Simulation summary

Formula	Space group	System	Functional	Remark	Result
amorphous InGaZnO4 (cooled at 3 K/ps)	-	O atom (bonded to 4 In; 2.65 Å from the defect) at an O vacancy holding one H (charge -1; as H on metal; the missing O was bonded to 2 In and 1 Zn; nearest metals Zn at 1.4 Å, Ga at 1.5 Å, In at 2.4 Å, Zn at 2.9 Å and Zn at 3.5 Å)	HSE06 on r2SCAN geometries	such values missed their lab check; a learned potential made the glass; metals trap two of the electrons, and in HSE06 such forms are almost never as stable as charge +1	quadrupole coupling C_Q of ¹⁷O -2.41 MHz
NH₃ adsorbed on H-terminated Ge(100)-(2×1) with one H per dimer atom	-	coverage 0.78 × 10¹⁴ cm⁻², molecular state	HSE06-D3//r2SCAN+rVV10	not checked against measurements	adsorption energy (negative if bound) -0.28 eV
ordered Sc₀.₁₂₅Al₀.₈₇₅N	No. 8	Re replacing Sc (Re_Sc), ordered alloy	r²SCAN	-	distance from the Re atom to its nearest neighbour, N (charge 0) 2.00 Å; displacement of the Re atom from the lattice site (charge 0) 0.37 Å; distance from the Re atom to its nearest neighbour, N (charge -2) 1.87 Å; displacement of the Re atom from the lattice site (charge -2) 0.73 Å
AsH2(tBu) adsorbed on hydroxylated α-Al2O3(0001), with 15.3 bridging OH per nm²	-	coverage 0.73 per nm², intact	ωB97M-V//r2SCAN+rVV10	not checked against measurements	adsorption energy (negative if bound) -0.55 eV